Computed values

Q: What does r²SCAN give for orthorhombic CrYB₄ (Pbam, orthorhombic)?
A: The bulk/shear modulus ratio is 0.96, the longitudinal sound velocity is 9.68 km s⁻¹, the transverse wave speed cT is 6.39 km s⁻¹, the Debye sound velocity vD is 6.99 km s⁻¹, the Debye temperature is 972 K and the minimum lattice thermal conductivity is 2.7 W/(m·K).

Task: estimate the r²SCAN result for Y6CrO12 (R-3).
Answer: bulk/shear modulus ratio 2.45, longitudinal sound velocity 6.79 km s⁻¹, transverse wave speed cT 3.49 km s⁻¹, Debye sound velocity vD 3.91 km s⁻¹, Debye temperature 493 K and minimum lattice thermal conductivity 1.4 W/(m·K)

Task: estimate the r²SCAN result for La2CuAg (P4/mmm) (remark: metallic, and in good metals electrons carry most of the heat).
Answer: bulk/shear modulus ratio 3.15, longitudinal sound velocity 3.22 km s⁻¹, transverse wave speed cT 1.52 km s⁻¹, Debye sound velocity vD 1.71 km s⁻¹, Debye temperature 172 K and minimum lattice thermal conductivity 0.40 W/(m·K)

Q: What does r²SCAN give for Sr2Ir2O7 (Fd-3m) (remark: metallic, and in good metals electrons carry most of the heat)?
A: The bulk/shear modulus ratio is 2.06, the longitudinal sound velocity is 6.00 km s⁻¹, the transverse wave speed cT is 3.26 km s⁻¹, the Debye sound velocity vD is 3.63 km s⁻¹, the Debye temperature is 461 K and the minimum lattice thermal conductivity is 1.3 W/(m·K).

Q: What does r2SCAN+rVV10 give for cubic Sn₃Sb₄ (P4̄3m, cubic)?
A: The bulk/shear modulus ratio is 1.90, the longitudinal sound velocity is 3.17 km s⁻¹, the transverse wave speed cT is 1.76 km s⁻¹, the Debye sound velocity vD is 1.97 km s⁻¹, the Debye temperature is 180 K and the minimum lattice thermal conductivity is 0.35 W/(m·K).

Task: estimate the r²SCAN result for triclinic Nb₈Li₇O₂₄ (P1, triclinic).
Answer: bulk/shear modulus ratio 1.69, longitudinal sound velocity 6.53 km s⁻¹, transverse wave speed cT 3.76 km s⁻¹, Debye sound velocity vD 4.17 km s⁻¹, Debye temperature 560 K and minimum lattice thermal conductivity 1.6 W/(m·K)

Q: What does r²SCAN give for cubic AlWTa₆ (Pm3̄, cubic) (remark: metallic, and in good metals electrons carry most of the heat)?
A: The bulk/shear modulus ratio is 2.43, the longitudinal sound velocity is 4.55 km s⁻¹, the transverse wave speed cT is 2.35 km s⁻¹, the Debye sound velocity vD is 2.63 km s⁻¹, the Debye temperature is 301 K and the minimum lattice thermal conductivity is 0.76 W/(m·K).

Q: What does r²SCAN give for monoclinic CuTlPSe₃ (P2₁/c, monoclinic)?
A: The bulk/shear modulus ratio is 2.49, the longitudinal sound velocity is 2.49 km s⁻¹, the transverse wave speed cT is 1.27 km s⁻¹, the Debye sound velocity vD is 1.43 km s⁻¹, the Debye temperature is 144 K and the minimum lattice thermal conductivity is 0.32 W/(m·K).

Task: estimate the r2SCAN+rVV10 result for CsCuNpS3 (Cmcm).
Answer: bulk/shear modulus ratio 1.53, longitudinal sound velocity 3.59 km s⁻¹, transverse wave speed cT 2.12 km s⁻¹, Debye sound velocity vD 2.35 km s⁻¹, Debye temperature 237 K and minimum lattice thermal conductivity 0.50 W/(m·K)

Task: estimate the r²SCAN result for orthorhombic Ga₃Fe₅Ge₂ (Cmcm, orthorhombic) (remark: metallic, and in good metals electrons carry most of the heat).
Answer: bulk/shear modulus ratio 1.79, longitudinal sound velocity 5.31 km s⁻¹, transverse wave speed cT 3.00 km s⁻¹, Debye sound velocity vD 3.34 km s⁻¹, Debye temperature 415 K and minimum lattice thermal conductivity 1.1 W/(m·K)

Task: estimate the r2SCAN+U result for SrZnMnF6 (P312).
Answer: bulk/shear modulus ratio 2.89, longitudinal sound velocity 5.06 km s⁻¹, transverse wave speed cT 2.46 km s⁻¹, Debye sound velocity vD 2.76 km s⁻¹, Debye temperature 336 K and minimum lattice thermal conductivity 0.92 W/(m·K)

Q: What does r2SCAN+U give for FeGa2GeO6 (C2/c)?
A: The bulk/shear modulus ratio is 2.43, the longitudinal sound velocity is 7.11 km s⁻¹, the transverse wave speed cT is 3.66 km s⁻¹, the Debye sound velocity vD is 4.10 km s⁻¹, the Debye temperature is 554 K and the minimum lattice thermal conductivity is 1.7 W/(m·K).